DFT results

1. GeHfO4 (space group Amm2): r2SCAN formation enthalpy -2.7 eV atom⁻¹
2. O3-NaRhO2 (space group R-3m): PBEsol formation enthalpy -1.2 eV atom⁻¹